free-standing (100) slab of tetragonal (P42/nmc) Hf0.5Zr0.5O2 with 8 cation layers, layered order with alternate Hf and Zr planes, 3.6 × 3.6 × 5.2 Å reference cell for indices, -3% biaxial lattice strain, no surface passivation
functional: r2SCAN+rVV10
remark: not checked against measurements; the film left that phase as it relaxed, and what it became depends on the search
⟨d_M–O⟩ for surface μ_2-O: 2.04 Å
mean QTAIM charge of surface O with 2 nearest-neighbour cations: -1.26 e
⟨d_M–O⟩ for surface μ_3-O: 2.14 Å
mean QTAIM charge of surface O with 3 nearest-neighbour cations: -1.32 e

free-standing (110) slab of tetragonal (P42/nmc) HfO2 with 8 cation layers, hkl for a 3.6 × 3.6 × 5.2 Å cell, adsorbate-free, in-plane cell optimized, areas quoted as cleaved
functional: r2SCAN+rVV10
remark: not checked against measurements
⟨M–O⟩ bond length of 2-coordinated O at the lower-vacuum-level termination: 2.02 Å
average Bader charge of O bonded to 2 cations at the surface with the lower vacuum level: -1.26 e
⟨M–O⟩ bond length of 3-coordinated O at the lower-vacuum-level termination: 2.10 Å
average Bader charge of O bonded to 3 cations at the surface with the lower vacuum level: -1.32 e

isolated slab with 6 metal-atom layers built from bulk antipolar Pbca ZrO2 in the (100) orientation, indexed using lattice parameters 10.1, 5.3 and 5.1 Å, applied biaxial strain of -3%, nothing adsorbed
functional: r2SCAN+rVV10
remark: not checked against measurements; it may have no barrier to the lower form; only metastable
⟨M–O⟩ bond length of 2-coordinated O at the lower-vacuum-level termination: 2.02 Å
average Bader charge of O bonded to 2 cations at the surface with the lower vacuum level: -1.27 e
⟨M–O⟩ bond length of 3-coordinated O at the lower-vacuum-level termination: 2.10 Å
average Bader charge of O bonded to 3 cations at the surface with the lower vacuum level: -1.33 e
⟨M–O⟩ bond length of 4-coordinated O at the lower-vacuum-level termination: 2.20 Å
average Bader charge of O bonded to 4 cations at the surface with the lower vacuum level: -1.34 e

free-standing GeO2 in the rutile structure (P42/mnm, (101) slab, thickness = 6 cation layers), peroxo groups on both faces, from 2 extra O on each per 46 Å², 2×1 cell
functional: r2SCAN+rVV10
remark: not checked against measurements
⟨d_M–O⟩ for surface μ_2-O: 1.77 Å
mean QTAIM charge of surface O with 2 nearest-neighbour cations: -1.19 e
⟨d_M–O⟩ for surface μ_3-O: 1.90 Å
mean QTAIM charge of surface O with 3 nearest-neighbour cations: -1.28 e
mean bond length of peroxide O bound to 1 cation (at the surface): 1.83 Å
mean Bader charge of peroxide O bound to 1 cation (at the surface): -0.61 e